## wurtzite Al0.75Sc0.25N with Ga on 8.33% of the cation sites, stress-free, one quasi-random Al32Sc12Ga4N48 cell, single domain
r²SCAN+rVV10 results
remark: not checked against measurements
elastic constant C11: 328 GPa
elastic constant C12: 148 GPa
elastic constant C13: 128 GPa
elastic constant C33: 255 GPa
elastic constant C44: 103 GPa

## polar orthorhombic (Pca21) ZrO₂ with La on 6.25% of the cation sites and compensating vacancies on 1.56% of the O sites, biaxially strained (+2%) (111) film, one Zr₃₀La₂O₆₃ special quasi-random supercell, monodomain state, direction 1 the long axis and direction 3 the polar axis, with P measured from fluorite
DFT (LDA) results
remark: not checked against measurements
elastic constant C11: 313 GPa
elastic constant C22: 349 GPa
elastic constant C33: 348 GPa
elastic constant C23: 116 GPa
elastic constant C13: 98 GPa
elastic constant C12: 118 GPa

## Y,Gd-codoped polar orthorhombic (Pca2_1) HfO₂ with Y on 6.25% and Gd on 6.25% of the cation sites and compensating vacancies on 3.12% of the O sites, fully relaxed, one Hf₂₈Y₂Gd₂O₆₂ special quasirandom structure (SQS), single-domain, x_1 along the long axis and x_3 along P, with P referenced to fluorite
DFT (LDA) results
remark: not checked against measurements
elastic constant C11: 349 GPa
elastic constant C22: 390 GPa
elastic constant C33: 391 GPa
elastic constant C23: 140 GPa
elastic constant C13: 128 GPa
elastic constant C12: 160 GPa

## Gd-doped wurtzite GaN with Gd on 16.7% of cation sites, (0001) layer biaxially strained by -1%, one quasi-random Ga₄₀Gd₈N₄₈ structure, one polar domain
r²SCAN+rVV10 results
remark: not checked against measurements
elastic constant C11: 293 GPa
elastic constant C12: 142 GPa
elastic constant C13: 117 GPa
elastic constant C33: 304 GPa
elastic constant C44: 70 GPa

## polar orthorhombic (Pca21) ZrO₂ with Sr on 3.12% of the cation sites and compensating vacancies on 1.56% of the O sites, fully relaxed, one Zr₃₁SrO₆₃ special quasirandom structure (SQS), single-domain, x_1 along the long axis and x_3 along P, with P referenced to fluorite
DFT (LDA) results
remark: not checked against measurements
elastic constant C11: 382 GPa
elastic constant C22: 369 GPa
elastic constant C33: 359 GPa
elastic constant C23: 125 GPa
elastic constant C13: 127 GPa
elastic constant C12: 158 GPa

## Sr-doped wurtzite Zn₀.₆₇Mg₀.₃₃O with Sr on 8.33% of cation sites, zero stress, one Zn₂₈Mg₁₆Sr₄O₄₈ special quasirandom structure (SQS), single-domain
DFT (LDA) results
remark: not checked against measurements
elastic constant C11: 187 GPa
elastic constant C12: 117 GPa
elastic constant C13: 104 GPa
elastic constant C33: 172 GPa
elastic constant C44: 38 GPa

## Ca-doped wurtzite ZnO with Ca on 33.3% of cation sites, zero stress, one Zn₃₂Ca₁₆O₄₈ special quasirandom structure (SQS), single-domain
DFT-HSE06 results
remark: not checked against measurements
elastic constant C11: 165 GPa
elastic constant C12: 103 GPa
elastic constant C13: 93 GPa
elastic constant C33: 121 GPa
elastic constant C44: 38 GPa

## wz-ZnO with Mg on 50% of all cation sites, ordered into alternate cation layers along c, Zn₂₄Mg₂₄O₄₈ supercell, cell relaxed to zero stress, no domain walls
DFT-PBEsol results
remark: not checked against measurements
elastic constant C11: 198 GPa
elastic constant C12: 112 GPa
elastic constant C13: 99 GPa
elastic constant C33: 170 GPa
elastic constant C44: 43 GPa